First-principles data

compound & symmetry & theory & result \\
\hline
RbBiHgF6 & P312 & r²SCAN & electron effective mass along [001] 2.9 m_e \\
rhombohedral C$_4$HgO$_{12}$Zn$_3$ & R32, no. 155 & r²SCAN & in-plane electron effective mass m*$_{ab}$ 0.66 m_e; electron effective mass along [001] 1.5 m_e \\
monoclinic AgGa$_2$O$_6$P & C2/c, no. 15 & r²SCAN & effective mass of electrons at an angle of 6° to the normal of the ab plane 0.38 m_e; m$_e$* along b 0.42 m_e; effective mass m$_n$* for electrons 6° away from the a axis 0.43 m_e \\
monoclinic Li$_4$NiO$_6$Pb & C2, no. 5 & r²SCAN+U & electron effective mass at 10° from [101] 0.93 m_e; m$_e$* along b 1.9 m_e; electron effective mass at 9° from [10$\bar{1}$] 5.7 m_e \\
monoclinic CaO$_5$V$_3$ & P2$_1$/m, no. 11 & r²SCAN+U & electron effective mass at 26° from the c axis 1.0 m_e; m$_e$* along b 6.3 m_e \\
monoclinic K$_2$S$_2$SeTh & C2/m, no. 12 & r²SCAN+rVV10 & electron effective mass at 10° from [101] 0.75 m_e; m$_e$* along b 0.89 m_e; electron effective mass at 7° from [10$\bar{1}$] 1.3 m_e \\
monoclinic Na$_2$NpS$_6$Y$_2$ & C2/m, no. 12 & r²SCAN+rVV10 & m$_e$* along b 1.9 m_e; m$_e$*[100] 6.1 m_e \\
rhombohedral Ba$_3$LiO$_6$Ta & R$\bar{3}$c, no. 167 & r²SCAN & in-plane electron effective mass m*$_{ab}$ 1.5 m_e; electron effective mass along [001] 0.54 m_e \\
K2AgCr2O8·2H2O & P-1 & r²SCAN & electron effective mass at 23° from [10$\bar{1}$] 30 m_e \\
orthorhombic AsGeTe & Pnna, no. 52 & r²SCAN+rVV10 & electron effective mass along [001] 0.40 m_e; m$_e$*[100] 0.42 m_e; m$_e$* along b 2.3 m_e \\
Rb2PoSe4 & C2/m & r²SCAN+rVV10 & electron effective mass at 21° from [101] 0.19 m_e; electron effective mass at 20° from [10$\bar{1}$] 2.0 m_e; m$_e$* along b 6.4 m_e \\
K2NaGa3F12 & R-3m & r²SCAN & in-plane electron effective mass m*$_{ab}$ 0.55 m_e; electron effective mass along [001] 0.63 m_e \\